First-principles data

Q: What does r²SCAN+rVV10 give for vacancy-compensated Zr-doped rocksalt Zn0.67Mg0.33O (Zr on 2.08% and vacancies on 2.08% of all cation sites) (relaxed lattice parameters and positions (zero stress), one Zn30Mg16ZrO48 SQS, no configurational averaging)?
A: The effective coordination number of Zn is 5.9, the average bond length lav of Zn is 2.124 Å, the effective coordination number of Mg is 5.9, the average bond length lav of Mg is 2.102 Å, the effective coordination number of Zr is 5.9 and the average bond length lav of Zr is 2.096 Å.

Task: estimate the r²SCAN+rVV10 result for zb-ZnO:Ga with Ga on 12.5% of cation sites and compensating cation vacancies on 6.25% (relaxed lattice parameters and positions (zero stress), one Zn39Ga6O48 SQS, no configurational averaging).
Answer: effective coordination number of Zn 3.9, average bond length lav of Zn 1.960 Å, effective coordination number of Ga 3.9, average bond length lav of Ga 1.855 Å, effective coordination number of O 3.7 and average bond length lav of O 1.942 Å

Task: estimate the r²SCAN+rVV10 result for layered hexagonal ZnO alloyed with Ca (25% of the cation sublattice), flat layers imposed (epitaxially strained to the (0001) plane of the wurtzite phase at -3% biaxial strain, single Zn36Ca12O48 SQS).
Answer: effective coordination number of Zn 3.4, average bond length lav of Zn 1.897 Å, effective coordination number of Ca 4.4, average bond length lav of Ca 2.216 Å, effective coordination number of O 3.1 and average bond length lav of O 1.930 Å

Task: estimate the r²SCAN+rVV10 result for wurtzite ZnS containing 41.7 at.% cadmium relative to total cations (relaxed lattice parameters and positions (zero stress), one Zn28Cd20S48 SQS, no configurational averaging).
Answer: effective coordination number of Zn 4.0, average bond length lav of Zn 2.343 Å, effective coordination number of Cd 4.0, average bond length lav of Cd 2.514 Å, effective coordination number of S 3.9 and average bond length lav of S 2.399 Å

Task: estimate the r²SCAN+rVV10 result for zb-Zn0.67Mg0.33O:Y with Y on 12.5% of cation sites and compensating cation vacancies on 6.25% (relaxed lattice parameters and positions (zero stress), one Zn23Mg16Y6O48 SQS, no configurational averaging).
Answer: effective coordination number of Zn 4.0, average bond length lav of Zn 1.973 Å, effective coordination number of Mg 4.0, average bond length lav of Mg 1.959 Å, effective coordination number of Y 4.5 and average bond length lav of Y 2.207 Å

Task: estimate the r²SCAN+rVV10 result for ZnO with dual cation substitution by Li (8.33%) and Al (8.33%) in the layered-hexagonal (h-BN-type) phase, layers held planar (relaxed lattice parameters and positions (zero stress), one Zn40Li4Al4O48 SQS, no configurational averaging).
Answer: effective coordination number of Zn 4.4, average bond length lav of Zn 2.019 Å, effective coordination number of Li 4.0, average bond length lav of Li 1.999 Å, effective coordination number of Al 4.6 and average bond length lav of Al 1.855 Å

Task: estimate the r²SCAN+rVV10 result for wurtzite ZnO with Li on 8.33% of the cation sites and Y on 8.33% of the cation sites (stress-free, one quasi-random Zn40Li4Y4O48 cell).
Answer: effective coordination number of Zn 3.9, average bond length lav of Zn 1.969 Å, effective coordination number of Li 3.9, average bond length lav of Li 1.985 Å, effective coordination number of Y 4.2 and average bond length lav of Y 2.149 Å